Ni2SeBr2 (space group P-3m1) by HSE06+D3 => E_f -0.8 eV per atom